Calculated properties

Calculations on a Zn atom (bonded to 4 O; to 5 O without the defect; 3.59 Å from the defect) at an O vacancy holding two H (charge +2; as one H on metal and a hydroxyl; the missing O was bonded to 3 In; nearest metals In at 2.0 Å, In at 2.1 Å, In at 2.3 Å, Zn at 3.1 Å and In at 3.2 Å) in amorphous InGaZnO4 with r2SCAN meta-GGA (remark: not checked against measurements; a learned potential made the glass; without the cell's charged background, about 0.2 eV higher per unit of positive charge; with the core hole its sign may differ) yield an initial-state ΔBE(Zn 1s) vs. the Zn mean in the defect-free film of 0.12 eV and a change in the atom's initial-state Zn 1s binding energy on introducing the defect of 0.40 eV.